Cu3Al5(100) surface (C2/m), d_slab = 13.9 Å by r2SCAN meta-GGA -> E_surf 1.18 J m⁻²
CoSn4(100) surface (P4/nbm), d_slab = 12.4 Å by DFT-LDA (remark: doubtful: it includes the strain energy of another functional's geometry) -> E_surf 1.02 J m⁻²
Pt3Cu4(11-20) surface (R3m), d_slab = 5.3 Å by HISS (remark: doubtful: it includes the strain energy of another functional's geometry) -> E_surf 1.97 J m⁻²
In4GaAs2Sb3(100) surface (Imm2), d_slab = 8.9 Å by PET-OMAD-S (machine-learned potential) -> E_surf 0.43 J m⁻²
Ba2Pt2Al (R-3m), (10-10) surface, 5.0 Å film by DFT (PBEsol) (remark: doubtful: the cells may differ in a second way, such as a distortion that only some of them made, so their differences needn't come from the stated change) -> E_surf 0.81 J m⁻²
Ti3Co2Cu (P4/mmm), (110) surface, 8.3 Å film by EAM (force field) -> E_surf 1.67 J m⁻²
Pd4Au5(100) surface (I4/mmm), d_slab = 4.3 Å by r2SCAN meta-GGA -> E_surf 1.56 J m⁻²
ordered Hf0.4Zr0.6N(001) surface (I4/mmm), d_slab = 11.3 Å by r²SCAN+SOC (remark: doubtful: it includes the strain energy of another functional's geometry) -> E_surf 1.64 J m⁻²